Simulation summary

| Compound | Space group | Case | Method | Result |
|---|---|---|---|---|
| ordered Sn₀.₅Ge₀.₅Se | R3m | - | DFT (r2SCAN) | ion-clamped dielectric constant (r²SCAN) 28.50 |
| niobium cobalt silicide NbCoSi | Pnma | (2 1 0) facet, without spin polarization | DFT (r2SCAN) | work function Φ 4.63 eV |